Computed values

At the DD-PBE0 on HSE06 geometries level, a Va_O center in hafnon (HfSiO₄) (charge +1, spin 1/2, about Cs symmetry, nucleus: Hf with 7 O at 2.02 to 2.26 Å, 3.74 Å from the atom with the most spin) (remark: this charge is never the stable one) shows a net spin on the atom (in its Voronoi cell) of 0.069 electrons.
At the rev-vdW-DF2 level, the reaction Ru(CH3NC(CH3)NCH2)(Me-amd)* → Ru(Me-amd)* + CH3NC(CH3)NCH2* on Ru(0001) (Me-amd: N,N'-dimethylacetamidinate) shows a Ru-N distance in the transition state (breaking bond) of 2.66 Å, a magnitude of the transition state's imaginary frequency (rigid slab) of 136 cm-1, a net Bader charge on the adsorbate in the transition state of -0.44 e and a zero-point correction to the forward barrier of -0.03 eV.
At the r²SCAN+rVV10 level, the band of the wag of NH2 bonded to Hf (mixed with the Hf-N stretch of NH2 bonded to Hf; one mode per cell) at the reacting site after the step O-HfCl3* + NH3 → O-HfCl2(NH2)* + HCl (earlier: HfCl4 binds at O-H and loses Cl as HCl) on Q³ α-cristobalite SiO₂(101) surface (4.9 SiOH nm⁻²) (supercell cross-section 1.6 nm²) (remark: such values missed their lab check in r2SCAN+rVV10; the product may have lower forms; less sure, as it couples to atoms that were held) shows a harmonic wavenumber of 528 cm-1 and a harmonic wavenumber with D in place of H of 412 cm-1.
At the transition-state theory on rev-vdW-DF2//r²SCAN+rVV10 level, the reaction Hf(NMe2)4 → Hf(NMe2)3* + NMe2* (Hf(NMe2)4 = tetrakis(dimethylamido)hafnium) at a full inhibitor layer of 1,3-dimethylimidazol-2-ylidene (bound by IMe → C5H7N2* + ½ H2; 3.4 per nm²) on bare W(110) (1.48 nm² cell, gas at 10 Pa) (remark: not checked against measurements; with estimated vibrations) shows a log10 of the rate constant of the reaction from the adsorbed state in s⁻¹ (250 °C) of -18.4.